Q: What does LDA give for intermetallic SrGa₆ (Pm-3m, cubic)?
A: The volume is 28.8 Å³/atom.

Task: estimate the PET-OMat-S (machine-learned potential) result for CsRbCd2SbP (P-3m1).
Answer: bulk modulus 22 GPa

Task: estimate the r2SCAN result for Co1 F1 O1 (P4₁2₁2, tetragonal) (parallel spins).
Answer: density of states within about 0.4 eV of the Fermi level 0.329 states/eV per atom, spin polarisation near the Fermi level -37.01 % and largest spin moment on one atom 1.697 μB

Task: estimate the r2SCAN result for Pt3PdCo4 (P4mm).
Answer: density of states within about 0.2 eV of the Fermi level 0.801 states/eV per atom, spin polarisation near the Fermi level -63.43 %, largest spin moment on one atom 2.206 μB and orbital moment of the most magnetic element 0.086 μB